DFT results

Compound, Symmetry, Case, Theory, Remark, Result
SrScCuTe3, Cmcm, -, HSE06, -, unit-cell edge length a 4.261 Å; cell length b 14.36 Å; lattice parameter c 10.96 Å; volumetric mass density 5.734 g cm⁻³; mean NN distance 2.800 Å; shortest interatomic distance d_min 2.623 Å
CuSr2, I4/mcm, "Mn replacing Cu, 1 in 8", r2SCAN, -, unit-cell edge length a 7.858 Å; lattice parameter c 7.092 Å; mean dopant-site bond length (CN = 10) 3.338 Å; ΔV_atom/V_atom 2.773 %
MgZn2SSe2, P3m1, "(11-20) surface, 4.0 Å film", PBEsol, -, E_surf 0.36 J m-2
PbFe2Ba3O9, P-3m1, "neutral O vacancy (next to 2 Fe), 30-atom cell, from the pure elements", r2SCAN, -, energy of formation 1.32 eV
AlIn6P5Sb2, P1, "neutral interstitial O, 28-atom cell, from the pure elements", HSE06, doubtful: it includes the strain energy of another functional's geometry, energy of formation -2.61 eV
Ga3N2P(100) surface, Imm2, 6.8 Å film, r2SCAN, -, conduction band minimum below the vacuum level 3.74 eV
cesium hydrogen sulfide, I4/m, -, HSE06, -, calculated maximum gap around the Fermi energy 4.610 eV; calculated ε(lowest unoccupied) − ε(highest occupied) 4.610 eV
Mo3W2(110) surface, I4/mmm, 6.7 Å film, EAM (force field), -, E_surf 2.35 J m-2
NbRbS3(010) surface, Cmc21, 6.1 Å film, HSE06, -, calculated direct band gap 0.896 eV
SnZnSe2, Pmmn, "neutral O interstitial, 32-atom cell", r2SCAN, -, greatest distance moved by any host atom 1.254 Å
K2Sn4SeS7, P1, -, PBEsol, -, formation enthalpy -0.63 eV/atom
Pt3Ni4, Immm, -, MEAM (force field), -, lowest zone-centre optic mode frequency (negative when imaginary) 65.33 cm^-1
Ni2FeMn, P4/mmm, "neutral Mn-on-Fe antisite, 32-atom cell", r2SCAN, -, average outward displacement of the defect's nearest neighbors 0.018 Å; greatest distance moved by any host atom 0.028 Å
AgLaO(100) surface, P4/nmm, 6.0 Å film, HSE06, -, VBM depth below vacuum 2.26 eV
A15 PtNb3, -, "Cu replacing Pt, 1 in 8", r2SCAN, -, electronic density of states near the Fermi level (within about 0.4 eV) 1.007 states/eV per atom
Sc2Ge2Se5(010) surface, Cm, 10.9 Å film, LDA, doubtful: it includes the strain energy of another functional's geometry, E_surf 0.41 J m-2